DFT results

Crystal	Space group	System	Theory	Remark	Result
ScAlO3	Cm	-3.6% uniaxial strain along [001], other dimensions held	DFT (PBEsol)	-	directional harmonic mean hole mass ⟨1/mh*⟩⁻¹ 2.857 m_e; energy difference ΔE with respect to the unstrained lattice 10.79 meV atom⁻¹; uniaxial stress σ (positive in tension) -7.440 GPa
hexagonal Na3Sb	P63/mmc	+2.4% biaxial strain in the (11-20) plane	DFT (PBEsol)	without LO-TO splitting	maximum zone-center phonon frequency (no LO-TO splitting) 193 cm-1